Computed values

| crystal | symmetry | system | functional | calculated band-gap energy [eV] |
|---|---|---|---|---|
| Al₅Co₂Ni₂Ru | No. 38 | (010) facet, 8.0 Å film | HSE06 | 0.00 |
| AgAuIn | - | (001)-cut slab, about 9 Å thick, with Sn for the outermost Au | mBEEF | 0.00 |
| Y₂Zr₂O₇ (yttrium zirconate) | No. 12 | (010) facet, 14.1 Å film | HSE12 | 5.55 |
| orthorhombic silicon diarsenide | - | free-standing 2D crystal, 3 layers | LDA | 1.08 |